Computed values

Q: What does BEEF-vdW give for the (100) surface of Y2Pt2Bi in P4/mbm (11.8 Å film)?
A: The work function is 3.6 eV.

Task: estimate the AM05 result for C10N2O3Zr15 in P-1, triclinic (far pair).
Answer: density of states within about 0.4 eV of the Fermi energy 0.305 states/eV per atom

Task: estimate the HSE06 result for the (110) surface of Bi2Ge2O7 in C2/m, monoclinic (11.3 Å film).
Answer: ionization potential (IP) 6.9 eV

Q: What does HSE06 give for a neutral C vacancy (next to 1 Mo, 1 Nb and 4 Ti) in Ti6NbMoC4 in R3m (24-atom cell)?
A: The density of states within about 0.4 eV of the Fermi energy is 0.511 states/eV per atom.